Relaxed structures from a DFT study of these cases:
- an N vacancy with added H near the interface of Si3N4 on the polar faces of GaN
- an N vacancy near the interface of Si3N4 on the polar faces of GaN

They can include metastable forms and reference structures, such as a clean host or a free molecule. Learned potentials proposed many of the starting structures, and made any amorphous part.

A periodic cell (Ga75H22N145Si50, charge +1, net moment 1 μB), relaxed in r2SCAN:
292
Lattice="11.4786 0 0 -0.4415 11.4701 0 -0.2932 -0.2245 23.9293" pbc="T T T"
H 7.259 10.286 0.029
N 10.17 1.234 0.448
N 0.047 6.63 0.544
N 9.193 4.405 0.69
N 1.704 0.438 0.841
N 7.007 1.965 0.818
N 3.854 2.715 0.845
N 0.775 3.569 0.838
N 6.148 4.98 0.773
N 2.192 8.858 0.827
N 10.553 9.639 0.786
N 4.319 11.089 0.789
N 3.082 5.775 0.873
N 8.321 7.356 0.937
N 5.286 8.076 0.909
N 7.431 10.399 1.018
Ga 8.752 2.503 1.259
Ga 10.151 7.841 1.347
Ga 9.242 10.976 1.316
Ga 0.416 1.68 1.355
Ga 5.706 3.174 1.418
Ga 10.96 4.873 1.417
Ga 4.775 6.261 1.427
Ga 1.805 7.03 1.352
Ga 0.863 10.185 1.371
Ga 6.546 0.269 1.456
Ga 3.391 0.902 1.455
Ga 2.597 4.085 1.464
Ga 7.861 5.561 1.469
Ga 3.939 9.336 1.501
Ga 7.018 8.613 1.574
N 0.37 1.741 3.337
N 8.812 2.513 3.285
N 10.978 4.827 3.341
N 1.722 7.091 3.341
N 10.129 7.85 3.317
N 0.844 10.127 3.348
N 9.229 10.944 3.301
N 6.558 0.19 3.416
N 3.497 0.949 3.407
N 5.675 3.266 3.385
N 2.586 4.002 3.409
N 7.894 5.555 3.394
N 4.843 6.317 3.405
N 3.939 9.36 3.425
N 7.027 8.609 3.481
Ga 10.557 9.665 3.946
Ga 1.702 0.455 3.976
Ga 10.106 1.241 3.992
Ga 7.031 1.993 3.963
Ga 3.918 2.736 4.026
Ga 0.818 3.508 3.993
Ga 9.222 4.275 4
Ga 6.13 5.032 4.043
Ga 3.048 5.805 3.976
Ga -0.019 6.594 3.988
Ga 8.375 7.335 4.026
Ga 2.144 8.863 4.011
Ga 7.475 10.418 4.029
Ga 5.259 8.082 4.082
Ga 4.365 11.158 4.058
N 7.024 1.977 5.942
N 3.049 5.8 5.947
N -0.019 6.566 5.935
N 10.564 9.682 5.903
N 1.709 0.47 5.953
N 10.103 1.229 5.963
N 3.92 2.747 5.979
N 0.821 3.51 5.954
N 9.218 4.291 5.967
N 6.156 5.038 5.998
N 8.396 7.351 5.985
N 5.271 8.092 6.032
N 2.154 8.877 5.965
N 7.472 10.385 6
N 4.363 11.159 6.005
Ga 10.185 7.897 6.489
Ga 6.579 0.196 6.607
Ga 3.466 0.969 6.614
Ga 0.393 1.732 6.618
Ga 8.773 2.497 6.591
Ga 5.692 3.236 6.588
Ga 2.589 4.021 6.593
Ga 10.994 4.788 6.584
Ga 7.912 5.59 6.629
Ga 4.803 6.291 6.607
Ga 1.747 7.084 6.578
Ga 7.056 8.589 6.649
Ga 3.917 9.372 6.605
Ga 0.841 10.167 6.604
Ga 9.236 10.913 6.606
N 10.356 7.999 8.436
N 5.662 3.204 8.543
N 10.985 4.792 8.544
N 1.75 7.089 8.525
N 3.891 9.361 8.548
N 6.565 0.167 8.577
N 3.461 0.965 8.573
N 0.388 1.726 8.598
N 8.756 2.503 8.551
N 2.573 4.01 8.558
N 7.865 5.596 8.6
N 4.786 6.271 8.56
H 9.384 7.779 8.622
N 7.021 8.563 8.638
N 0.857 10.181 8.579
N 9.221 10.906 8.576
Ga 9.2 4.305 9.143
Ga 0.003 6.573 9.121
Ga 5.184 8.075 9.141
Ga 10.084 1.234 9.195
Ga 6.994 1.959 9.192
Ga 3.888 2.739 9.216
Ga 0.828 3.508 9.24
Ga 6.087 4.966 9.166
Ga 3.012 5.785 9.197
Ga 2.136 8.866 9.215
Ga 7.462 10.373 9.206
Ga 4.324 11.139 9.178
Ga 1.727 0.462 9.283
Ga 10.604 9.761 9.29
Ga 7.918 7.195 9.758
N -0.068 6.628 11.034
N 10.04 1.242 11.136
N 9.153 4.361 11.07
N 6.032 4.902 11.121
N 2.964 5.786 11.143
N 5.168 8.03 11.085
N 4.264 11.084 11.118
N 6.976 1.935 11.163
N 3.849 2.731 11.171
N 0.793 3.525 11.238
N 2.116 8.833 11.175
N 7.432 10.353 11.179
N 1.704 0.432 11.266
N 10.571 9.79 11.313
Ga 10.11 7.939 11.64
Ga 6.459 0.138 11.726
Ga 8.75 2.555 11.702
Ga 10.934 4.871 11.65
Ga 7.727 5.529 11.748
Ga 4.739 6.223 11.717
Ga 6.873 8.608 11.732
Ga 5.609 3.145 11.799
Ga 1.662 7.052 11.815
Ga 3.881 9.292 11.77
Ga 3.466 0.951 11.875
Ga 0.332 1.708 11.856
Ga 2.57 4.037 11.929
Ga 9.122 11.005 11.899
Ga 0.932 10.12 12.03
H 0.185 1.508 13.391
H 3.749 1.096 13.451
N 8.931 2.95 13.547
N 9.97 7.816 13.549
N 6.098 -0.023 13.555
N 10.781 5.205 13.574
N 8.072 5.779 13.601
N 5.002 6.077 13.602
N 6.966 8.25 13.563
N 1.385 7.131 13.729
N 4.045 8.668 13.746
N 2.935 4.262 13.796
N 9.025 -0.013 13.935
N 5.559 3.105 13.871
H -0.025 4.543 14.002
N 1.562 9.815 13.961
H 6.533 3.352 14.084
Si 9.148 4.571 14.067
Si 8.396 7.424 14.126
H 4.257 9.599 14.142
Si -0.235 6.841 14.239
Si 5.468 7.582 14.2
H 0.431 2.659 14.445
Si 4.538 4.624 14.362
Si 2.368 8.331 14.49
H 9.326 10.968 14.494
Si 5.584 1.308 14.587
Si 6.959 11.172 14.626
Si 8.827 1.714 14.715
N 0.532 3.405 15.138
N 7.249 1.366 15.277
Si 2.159 3.896 15.269
Si 0.888 10.6 15.255
N 1.511 0.807 15.504
N 9.189 4.338 15.733
N 10.662 10.643 15.674
N 3.356 2.731 15.848
N 8.466 7.862 15.827
N 4.646 0.445 15.905
N 10.086 1.838 15.907
N 5.691 7.64 15.899
N 6.585 10.16 15.921
N -0.402 6.799 15.988
N 4.702 4.821 16.086
Si 10.599 3.463 16.168
N 2.796 8.033 16.168
Si -0.112 0.804 16.285
Si 3.01 1.17 16.285
H 9.029 5.122 16.353
N 1.944 5.252 16.389
Si 7.035 8.58 16.443
Si 9.796 7.588 16.889
Si 4.369 7.916 16.902
N 1.284 10.023 16.891
Si 5.267 10.853 16.924
Si 4.53 3.331 16.985
H 6.421 2.057 17.068
Si 0.491 5.757 17.14
Si 3.437 5.383 17.203
Si -0.37 10.196 17.298
N 4.244 9.565 17.525
N 11.062 4.214 17.602
Si 2.504 9.162 17.605
N 5.688 2.35 17.719
H 6.805 6.038 17.837
N 2.59 1.342 17.932
N 10.291 8.914 17.932
N -0.149 0.314 18.001
N 9.389 6.433 18.074
N 4.061 6.687 18.097
N 6.85 0.109 18.168
N 3.486 3.993 18.197
N 7.088 8.756 18.15
H 2.055 0.597 18.353
N 0.6 6.751 18.572
H 8.731 2.136 18.682
Si 7.923 5.984 18.793
Si 2.668 2.721 18.943
Si 7.372 10.353 18.881
N 9.647 2.202 19.12
Si 10.061 3.882 19.051
Si 5.911 1.266 19.154
N 8.356 4.42 19.333
N 2.107 8.844 19.335
Si 10.363 0.681 19.424
Si 10.563 6.509 19.362
N 8.978 10.668 19.503
Si 10.107 9.291 19.643
Si 6.503 8.115 19.723
Si 4.276 6.267 19.826
Si 1.601 7.262 19.936
N 4.978 -0.074 19.953
N 1.293 3.019 19.966
N 3.814 2.293 20.125
N 10.931 4.976 20.067
N 5.427 4.894 20.166
N 7.5 6.852 20.248
N 2.561 5.853 20.262
N 9.897 7.764 20.311
N 4.894 7.915 20.269
N 6.643 9.745 20.318
N 6.404 2.466 20.367
Si 7.119 4.031 20.439
N 2.144 0.312 20.513
Si 1.125 4.648 20.61
N -0.028 9.884 20.591
Si 1.719 10.057 20.588
Si 3.778 0.731 20.803
Si 4.899 3.361 20.759
Si 4.782 9.727 20.808
N 10.991 0.929 21.139
Si 1.133 1.591 21.06
H -0.389 10.697 21.109
Si 8.698 7.365 21.472
H 0.162 8.228 21.516
N 0.705 7.364 21.555
N 3.141 9.87 21.68
Si 7.265 10.088 21.919
N 8.368 0.28 22.152
N 7.37 4.295 22.177
N 0.778 4.827 22.32
N 8.211 8.74 22.322
N 4.527 3.631 22.419
N 9.553 6.023 22.365
N 5.535 10.137 22.407
H 7.566 0.819 22.501
N 4.085 0.932 22.479
Si 9.808 1.255 22.503
N 1.684 2.298 22.54
N 10.129 3.031 22.524
H 5.503 6.116 22.572
Si -0.157 6.236 22.648
Si 8.976 4.392 22.839
Si 0.39 3.35 23.044
Si 5.796 4.718 22.95
Si 4.059 10.821 22.965
Si 3.438 2.401 23.052
H 1.968 8.636 23.735
H 10.183 9.397 23.694
H 5.034 7.905 23.818
H 7.968 7.284 23.856

A periodic cell (Ga75H22N145Si50), relaxed in r2SCAN:
292
Lattice="11.4786 0 0 -0.4415 11.4701 0 -0.2932 -0.2245 23.9293" pbc="T T T"
H 7.261 10.283 0.025
N 10.162 1.221 0.443
N 0.032 6.624 0.546
N 9.182 4.397 0.685
N 1.685 0.42 0.841
N 6.992 1.952 0.788
N 3.834 2.706 0.839
N 0.762 3.559 0.836
N 6.128 4.972 0.765
N 2.167 8.848 0.84
N 10.541 9.626 0.788
N 4.299 11.083 0.785
N 3.053 5.77 0.86
N 8.304 7.346 0.928
N 5.264 8.072 0.892
N 7.421 10.393 1.014
Ga 8.737 2.485 1.246
Ga 9.236 10.96 1.325
Ga 6.53 0.26 1.447
Ga 0.405 1.67 1.359
Ga 5.69 3.157 1.401
Ga 10.952 4.868 1.419
Ga 4.747 6.256 1.412
Ga 1.782 7.022 1.375
Ga 10.134 7.831 1.352
Ga 0.841 10.173 1.398
Ga 3.37 0.892 1.459
Ga 2.583 4.08 1.467
Ga 7.844 5.551 1.459
Ga 3.917 9.329 1.499
Ga 6.997 8.604 1.561
N 0.36 1.729 3.336
N 8.8 2.481 3.256
N 10.974 4.824 3.336
N 10.106 7.833 3.311
N 9.225 10.917 3.305
N 6.536 0.175 3.401
N 3.473 0.931 3.407
N 5.652 3.238 3.358
N 2.572 3.993 3.407
N 7.874 5.531 3.376
N 4.809 6.31 3.38
N 1.69 7.079 3.36
N 3.912 9.349 3.418
N 0.815 10.108 3.372
N 7.003 8.597 3.462
Ga 7.014 1.978 3.95
Ga 1.682 0.435 3.995
Ga 10.097 1.218 3.989
Ga 3.898 2.719 4.025
Ga 0.806 3.498 3.999
Ga 9.219 4.244 3.961
Ga 6.09 5.012 4.001
Ga 3.022 5.798 3.99
Ga -0.055 6.594 4.028
Ga 8.352 7.319 4.013
Ga 2.125 8.849 4.035
Ga 10.532 9.625 3.994
Ga 7.46 10.406 4.017
Ga 5.235 8.071 4.067
Ga 4.346 11.142 4.06
N 7.011 1.962 5.917
N 9.235 4.238 5.901
N 6.09 5.006 5.933
N 8.341 7.31 5.948
N 1.688 0.436 5.967
N 10.105 1.198 5.95
N 3.896 2.723 5.973
N 0.817 3.497 5.954
N 3.017 5.798 5.955
N -0.074 6.579 5.978
N 5.242 8.081 6.002
N 2.139 8.86 5.985
N 10.53 9.611 5.958
N 7.463 10.382 5.971
N 4.346 11.139 6.003
Ga 7.878 5.501 6.496
Ga 6.567 0.183 6.595
Ga 3.448 0.946 6.623
Ga 0.387 1.719 6.625
Ga 8.769 2.464 6.566
Ga 5.671 3.216 6.574
Ga 2.583 4.014 6.603
Ga 10.987 4.779 6.584
Ga 4.784 6.288 6.6
Ga 1.705 7.075 6.614
Ga 10.072 7.849 6.645
Ga 7.026 8.586 6.607
Ga 3.908 9.35 6.629
Ga 0.811 10.13 6.636
Ga 9.226 10.89 6.618
N 7.858 5.434 8.391
N 8.768 2.449 8.515
N 5.655 3.188 8.522
N 11.006 4.793 8.536
N 4.793 6.284 8.548
N 6.561 0.164 8.551
N 3.451 0.947 8.578
N 0.406 1.727 8.6
N 2.59 4.021 8.564
N 1.703 7.086 8.56
N 10.037 7.873 8.613
N 7.045 8.576 8.562
N 3.92 9.332 8.572
N 0.822 10.132 8.608
N 9.237 10.896 8.575
Ga 9.224 4.248 9.065
Ga 6.107 4.968 9.108
Ga 10.105 1.213 9.191
Ga 6.999 1.952 9.174
Ga 3.895 2.734 9.214
Ga 0.844 3.521 9.239
Ga 3.019 5.808 9.212
Ga -0.081 6.617 9.171
Ga 8.272 7.182 9.227
Ga 5.281 8.066 9.18
Ga 2.153 8.855 9.239
Ga 7.469 10.376 9.19
Ga 4.334 11.128 9.175
Ga 1.715 0.435 9.293
Ga 10.547 9.661 9.312
N 9.231 4.328 11.001
N 10.093 1.297 11.129
N 6.998 1.97 11.144
N 6.129 4.953 11.071
N -0.145 6.741 11.091
N 5.416 8.063 11.118
N 7.464 10.476 11.141
N 4.298 11.101 11.112
N 3.899 2.775 11.175
N 0.844 3.587 11.238
N 3.026 5.858 11.166
N 2.208 8.855 11.196
N 1.758 0.479 11.283
Ga 7.913 5.743 11.27
N 10.648 9.864 11.341
Ga 10.96 4.932 11.611
Ga 6.495 0.163 11.71
Ga 8.771 2.584 11.668
Ga 4.862 6.274 11.691
Ga 7.32 8.615 11.728
Ga 4.026 9.27 11.741
Ga 3.529 0.985 11.848
Ga 0.374 1.761 11.847
Ga 5.678 3.221 11.762
Ga 1.645 7.099 11.815
Ga 9.929 8.112 11.789
Ga 2.623 4.097 11.918
Ga 9.165 11.057 11.85
Ga 0.996 10.149 12.019
H 0.215 1.577 13.384
N 6.096 -0.043 13.538
H 3.892 1.164 13.462
N 8.906 2.978 13.53
N 8.108 5.863 13.508
N 10.764 5.247 13.554
N 5.155 6.074 13.609
N 6.994 8.322 13.634
H 7.108 5.674 13.677
N 10.046 7.877 13.695
N 4.068 8.662 13.749
N 2.965 4.32 13.802
N 1.417 7.136 13.752
N 9.017 0.023 13.935
N 5.575 3.136 13.855
H -0.058 4.563 13.976
Si 9.167 4.587 14.019
N 1.593 9.835 13.976
H 6.553 3.33 14.094
H 4.281 9.605 14.117
Si 5.504 7.634 14.206
Si 8.449 7.56 14.165
Si -0.195 6.86 14.282
H 0.434 2.697 14.424
Si 4.572 4.643 14.358
Si 5.53 1.298 14.526
Si 2.391 8.349 14.491
H 9.321 11.001 14.477
Si 6.949 11.182 14.617
Si 8.801 1.729 14.696
N 0.534 3.446 15.118
N 7.218 1.383 15.25
Si 2.169 3.926 15.259
Si 0.889 10.613 15.256
N 1.497 0.825 15.5
N 9.184 4.383 15.694
N 10.66 10.654 15.68
N 3.351 2.742 15.838
N 4.629 0.445 15.897
N 10.076 1.867 15.888
N 5.691 7.652 15.92
N 8.472 7.874 15.881
N 6.584 10.182 15.934
N -0.38 6.788 16.028
Si 10.591 3.49 16.143
N 4.716 4.827 16.09
N 2.801 8.049 16.18
Si -0.129 0.821 16.274
Si 3.001 1.18 16.275
H 9.052 5.176 16.309
N 1.955 5.258 16.407
Si 7.03 8.599 16.457
Si 9.818 7.593 16.915
Si 4.371 7.931 16.916
N 1.285 10.047 16.901
Si 5.26 10.869 16.919
H 6.401 2.038 17.047
Si 4.53 3.331 16.975
Si 3.453 5.389 17.209
Si 0.502 5.75 17.163
Si -0.369 10.214 17.302
N 4.244 9.58 17.542
N 11.046 4.213 17.596
Si 2.504 9.176 17.607
N 5.684 2.345 17.71
H 6.808 6.054 17.838
N 2.584 1.353 17.925
N 10.313 8.923 17.95
N -0.164 0.333 17.998
N 9.395 6.44 18.094
N 4.067 6.693 18.108
N 6.851 0.12 18.176
N 3.497 3.994 18.197
N 7.083 8.768 18.164
H 2.047 0.607 18.342
N 0.602 6.741 18.598
H 8.721 2.136 18.667
Si 7.922 5.995 18.797
Si 2.668 2.727 18.937
Si 7.367 10.361 18.889
Si 10.047 3.883 19.045
N 9.627 2.205 19.125
Si 5.908 1.271 19.151
N 8.345 4.426 19.33
N 2.101 8.847 19.339
Si 10.352 0.688 19.423
Si 10.563 6.507 19.382
N 8.976 10.67 19.508
Si 6.499 8.124 19.73
Si 10.11 9.296 19.654
Si 4.275 6.273 19.833
Si 1.604 7.264 19.949
N 4.973 -0.069 19.954
N 1.292 3.023 19.961
N 3.808 2.295 20.123
N 10.921 4.966 20.072
N 5.424 4.899 20.171
N 2.563 5.855 20.275
N 7.496 6.858 20.253
N 9.897 7.769 20.324
N 4.891 7.921 20.28
N 6.636 9.754 20.325
N 6.395 2.473 20.364
Si 7.11 4.037 20.437
N 2.139 0.315 20.506
Si 1.118 4.646 20.614
N -0.031 9.887 20.609
Si 1.714 10.061 20.589
Si 3.772 0.735 20.799
Si 4.891 3.363 20.757
Si 4.776 9.735 20.809
N 10.984 0.934 21.134
Si 1.125 1.594 21.052
H -0.39 10.703 21.123
Si 8.692 7.369 21.478
H 0.162 8.227 21.529
N 0.702 7.362 21.567
N 3.132 9.872 21.68
Si 7.255 10.093 21.924
N 8.358 0.283 22.15
N 7.362 4.297 22.174
N 0.768 4.823 22.322
N 8.201 8.744 22.325
N 4.513 3.63 22.416
N 9.545 6.021 22.365
N 5.524 10.143 22.41
H 7.561 0.82 22.516
N 4.073 0.932 22.476
Si 9.801 1.252 22.504
N 1.672 2.295 22.536
N 10.118 3.027 22.522
H 5.492 6.114 22.568
Si -0.164 6.232 22.656
Si 8.967 4.39 22.84
Si 5.784 4.716 22.946
Si 3.424 2.399 23.049
Si 0.378 3.345 23.045
Si 4.045 10.821 22.966
H 1.929 8.623 23.747
H 10.181 9.39 23.696
H 7.957 7.275 23.846
H 5.008 7.907 23.802

A periodic cell (Ga75H22N145Si50), relaxed in r2SCAN:
292
Lattice="11.4786 0 0 -0.4415 11.4701 0 -0.2932 -0.2245 23.9293" pbc="T T T"
H 7.264 10.283 0.026
N 10.161 1.221 0.445
N 0.031 6.623 0.549
N 9.182 4.397 0.686
N 1.684 0.419 0.843
N 6.991 1.951 0.791
N 3.834 2.705 0.841
N 0.761 3.558 0.838
N 6.129 4.971 0.767
N 2.165 8.847 0.843
N 10.54 9.625 0.792
N 4.299 11.081 0.785
N 3.052 5.769 0.865
N 8.303 7.346 0.93
N 5.263 8.071 0.895
N 7.421 10.392 1.016
Ga 8.736 2.485 1.249
Ga 9.235 10.96 1.33
Ga 6.53 0.259 1.45
Ga 0.404 1.669 1.362
Ga 5.69 3.157 1.405
Ga 10.951 4.867 1.423
Ga 4.746 6.255 1.416
Ga 1.78 7.02 1.379
Ga 10.133 7.83 1.356
Ga 0.839 10.172 1.402
Ga 3.369 0.891 1.46
Ga 2.582 4.079 1.47
Ga 7.843 5.55 1.462
Ga 3.915 9.328 1.501
Ga 6.996 8.603 1.564
N 0.358 1.728 3.339
N 8.798 2.482 3.26
N 10.971 4.824 3.34
N 10.103 7.832 3.315
N 9.223 10.916 3.31
N 6.534 0.175 3.403
N 3.471 0.93 3.409
N 5.65 3.238 3.361
N 2.569 3.991 3.41
N 7.871 5.531 3.379
N 4.807 6.308 3.384
N 1.686 7.078 3.364
N 3.909 9.348 3.42
N 0.811 10.107 3.376
N 7.001 8.596 3.465
Ga 1.679 0.434 3.999
Ga 10.094 1.218 3.994
Ga 7.012 1.977 3.954
Ga 3.896 2.717 4.028
Ga 0.803 3.497 4.003
Ga 9.215 4.245 3.968
Ga 6.089 5.011 4.006
Ga 3.019 5.796 3.993
Ga -0.06 6.593 4.034
Ga 8.35 7.318 4.018
Ga 2.122 8.848 4.038
Ga 10.529 9.623 4
Ga 7.457 10.406 4.02
Ga 5.232 8.07 4.07
Ga 4.343 11.141 4.062
N 7.008 1.962 5.921
N 9.228 4.241 5.909
N 6.089 5.005 5.938
N 1.685 0.435 5.971
N 10.1 1.198 5.955
N 3.892 2.72 5.976
N 0.81 3.497 5.957
N 3.011 5.796 5.957
N -0.082 6.579 5.984
N 8.336 7.311 5.952
N 5.237 8.08 6.005
N 2.135 8.86 5.988
N 10.525 9.608 5.965
N 7.459 10.382 5.975
N 4.343 11.139 6.006
Ga 7.873 5.505 6.511
Ga 6.564 0.184 6.598
Ga 3.445 0.943 6.628
Ga 0.383 1.718 6.629
Ga 8.765 2.466 6.573
Ga 5.668 3.215 6.579
Ga 2.577 4.011 6.604
Ga 10.98 4.778 6.592
Ga 4.779 6.285 6.601
Ga 1.699 7.074 6.615
Ga 7.021 8.586 6.61
Ga 3.903 9.35 6.631
Ga 0.806 10.129 6.641
Ga 9.223 10.89 6.621
Ga 10.063 7.847 6.659
N 7.851 5.442 8.408
N 8.764 2.454 8.521
N 5.653 3.186 8.525
N 10.998 4.793 8.543
N 4.784 6.278 8.547
N 6.557 0.166 8.556
N 3.449 0.942 8.586
N 0.403 1.724 8.603
N 2.582 4.014 8.564
N 1.694 7.086 8.56
N 10.019 7.868 8.63
N 7.033 8.577 8.564
N 3.912 9.335 8.575
N 0.816 10.13 8.614
N 9.234 10.896 8.578
Ga 9.212 4.258 9.085
Ga 6.105 4.968 9.121
Ga 10.1 1.216 9.194
Ga 6.998 1.953 9.18
Ga 3.892 2.733 9.215
Ga 0.835 3.52 9.242
Ga 3.007 5.802 9.206
Ga -0.09 6.616 9.178
Ga 5.266 8.06 9.171
Ga 2.147 8.852 9.242
Ga 7.464 10.38 9.184
Ga 4.335 11.126 9.183
Ga 1.711 0.433 9.297
Ga 8.246 7.166 9.26
Ga 10.541 9.656 9.318
N 9.217 4.343 11.007
N 10.09 1.293 11.131
N 7.002 1.959 11.15
N 6.102 4.939 11.069
N -0.143 6.743 11.098
N 5.411 8.047 11.108
N 7.471 10.438 11.146
N 4.312 11.095 11.13
N 3.895 2.767 11.178
N 0.832 3.58 11.236
N 3.006 5.844 11.154
N 2.213 8.853 11.199
N 1.765 0.48 11.294
N 10.661 9.873 11.348
Ga 7.866 5.707 11.44
Ga 10.952 4.934 11.627
Ga 7.392 8.511 11.574
Ga 6.516 0.149 11.722
Ga 8.775 2.591 11.675
Ga 4.838 6.26 11.676
Ga 4.034 9.258 11.737
Ga 3.539 0.983 11.833
Ga 5.676 3.213 11.766
Ga 1.649 7.093 11.817
Ga 9.976 8.119 11.825
Ga 9.167 11.053 11.848
Ga 0.37 1.76 11.853
Ga 2.608 4.087 11.917
Ga 1.006 10.15 12.025
H 0.214 1.57 13.39
H 3.96 1.18 13.48
N 8.928 3.007 13.521
N 8.136 5.88 13.45
N 6.142 -0.022 13.561
N 10.811 5.242 13.564
N 5.046 6.067 13.588
N 6.979 8.248 13.587
N 10.089 7.904 13.73
N 5.575 3.143 13.843
N 2.951 4.274 13.799
N 1.444 7.136 13.753
N 4.081 8.669 13.757
H 6.944 9.227 13.851
N 9.017 0.066 13.96
H -0.015 4.559 13.978
Si 9.147 4.642 13.991
N 1.603 9.843 13.979
H 6.546 3.369 14.084
Si 8.5 7.427 14.142
H 4.304 9.604 14.135
Si 5.435 7.55 14.223
Si 4.561 4.621 14.347
Si -0.165 6.852 14.286
H 0.43 2.693 14.434
Si 5.487 1.318 14.504
Si 2.398 8.356 14.492
H 9.329 11.055 14.502
Si 8.809 1.797 14.707
Si 6.97 11.304 14.687
N 0.54 3.428 15.14
N 7.215 1.46 15.285
Si 2.17 3.909 15.265
Si 0.888 10.618 15.256
N 1.505 0.827 15.503
N 9.189 4.404 15.673
N 10.66 10.67 15.677
N 3.368 2.731 15.842
N 4.631 0.432 15.895
N 10.074 1.884 15.907
N 5.692 7.657 15.914
N 8.467 7.849 15.854
N 6.604 10.175 15.906
N -0.365 6.786 16.032
Si 10.587 3.512 16.139
N 4.715 4.823 16.081
N 2.805 8.049 16.181
Si -0.125 0.837 16.277
Si 3.007 1.173 16.284
H 9.01 5.168 16.31
N 1.958 5.25 16.408
Si 7.046 8.585 16.459
Si 9.821 7.587 16.9
Si 4.371 7.928 16.922
N 1.282 10.045 16.9
Si 5.258 10.859 16.913
H 6.405 2.038 17.04
Si 4.541 3.33 16.977
Si 3.457 5.384 17.203
Si 0.506 5.748 17.166
Si -0.374 10.22 17.297
N 4.249 9.575 17.543
N 11.043 4.221 17.599
Si 2.501 9.175 17.605
N 5.689 2.339 17.711
H 6.809 6.053 17.838
N 2.586 1.351 17.931
N 10.304 8.926 17.937
N -0.162 0.337 17.999
N 9.394 6.445 18.091
N 4.074 6.687 18.105
N 6.851 0.108 18.162
N 3.504 3.992 18.197
N 7.088 8.764 18.16
H 2.036 0.613 18.344
H 8.736 2.137 18.644
N 0.606 6.743 18.601
Si 7.925 5.995 18.795
Si 2.672 2.728 18.939
Si 7.371 10.359 18.885
Si 10.05 3.884 19.046
Si 5.913 1.268 19.145
N 9.627 2.206 19.13
N 8.347 4.427 19.328
N 2.106 8.847 19.338
Si 10.354 0.69 19.424
Si 10.564 6.508 19.378
N 8.978 10.671 19.505
Si 10.111 9.295 19.645
Si 6.501 8.121 19.731
Si 4.278 6.269 19.833
N 4.977 -0.069 19.951
N 1.294 3.024 19.962
Si 1.606 7.265 19.952
N 3.809 2.296 20.126
N 10.922 4.968 20.073
N 5.427 4.896 20.171
N 2.566 5.856 20.276
N 7.499 6.858 20.252
N 9.899 7.77 20.321
N 4.893 7.919 20.276
N 6.639 9.752 20.32
N 6.399 2.469 20.362
Si 7.114 4.034 20.436
N 2.141 0.316 20.508
Si 1.118 4.647 20.615
N -0.029 9.888 20.597
Si 1.716 10.061 20.586
Si 3.775 0.735 20.799
Si 4.896 3.36 20.759
Si 4.778 9.735 20.807
N 10.986 0.933 21.135
Si 1.128 1.594 21.054
H -0.389 10.702 21.113
Si 8.696 7.37 21.477
H 0.162 8.227 21.529
N 0.704 7.364 21.57
N 3.135 9.872 21.677
Si 7.257 10.093 21.922
N 8.36 0.283 22.149
N 7.364 4.295 22.174
N 0.77 4.823 22.323
N 8.203 8.745 22.323
N 4.517 3.628 22.417
N 9.547 6.022 22.366
N 5.527 10.142 22.406
H 7.562 0.82 22.51
N 4.076 0.931 22.476
Si 9.802 1.252 22.506
N 1.674 2.295 22.537
N 10.121 3.027 22.523
H 5.495 6.112 22.568
Si -0.162 6.233 22.658
Si 8.969 4.389 22.841
Si 5.787 4.715 22.948
Si 3.426 2.397 23.05
Si 0.379 3.345 23.047
Si 4.048 10.82 22.966
H 10.179 9.389 23.7
H 7.956 7.273 23.848
H 5.007 7.904 23.805
H 1.926 8.621 23.751
